Computed values

Ba2CN2Br2 in C2/m, Te substituting for Br, 1 in 8 by HSE06 -> calculated widest gap near the Fermi level 2.974 eV, calculated gap between filled and empty levels 1.375 eV, net spin moment of the cell 1 μB, largest spin moment on one atom 0.654 μB
Cu₃P₂O₈ in R3, #146 by HSE06 (remark: not the ground state; doubtful) -> calculated widest gap near the Fermi level 3.372 eV
Zr2TiGeO8 in C2/m, neutral Zr vacancy, 36-atom cell by DD-RSH-CAM -> calculated widest gap near the Fermi level 3.261 eV, calculated gap between filled and empty levels 3.261 eV, net spin moment of the cell 4 μB, largest spin moment on one atom 0.798 μB
beta-Al₂TiO₅ in Cmcm, #63, Ti-site Sb (SbTi), 1/6 substitution by HSE06 -> calculated widest gap near the Fermi level 3.597 eV, calculated gap between filled and empty levels 1.071 eV, net spin moment of the cell 1 μB, largest spin moment on one atom 0.361 μB